r2SCAN run on normal spinel Mg₂O₄Sn finished: crystal density = 4.88 g/cm³, E_compound − E_competing phases = 37 meV atom⁻¹, energy of cohesion = 5.05 eV per atom [observed: density 4.74 g/cm³]
r2SCAN+rVV10 run on Ag₂Ba₃O₂ in Pnma, #62 finished: crystal density = 5.12 g/cm³, E_compound − E_competing phases = 232 meV atom⁻¹, energy of cohesion = 4.17 eV per atom, N(E_F) = 0.17 per eV per atom
r2SCAN run on monoclinic Cu2GeS3 in Cc finished: crystal density = 4.48 g/cm³, E_compound − E_competing phases = 9 meV atom⁻¹, energy of cohesion = 3.83 eV per atom [observed: density 4.36 g/cm³]
LDA run on Au₃PdY₂ in P4mm, #99 finished: crystal density = 12.61 g/cm³, N(E_F) = 0.36 per eV per atom
r2SCAN run on C₁₆CuLi₃₁N₃₂ in I-42m, #121 finished: crystal density = 1.64 g/cm³, E_compound − E_competing phases = 12 meV atom⁻¹, energy of cohesion = 4.83 eV per atom
r2SCAN run on N₁₅Nb₄O₄Ti₁₃ in P-3m1, #164, non-spin-polarized finished: crystal density = 5.73 g/cm³, energy of cohesion = 6.66 eV per atom, N(E_F) = 0.385 per eV per atom
r2SCAN0 run on Ba16AgHf3O24 in P-1 finished: crystal density = 6.77 g/cm³, E_compound − E_competing phases = 74 meV atom⁻¹
r2SCAN run on Hg₂O₄Si in Fddd, #70 finished: crystal density = 8.20 g/cm³, E_compound − E_competing phases = 15 meV atom⁻¹, energy of cohesion = 3.93 eV per atom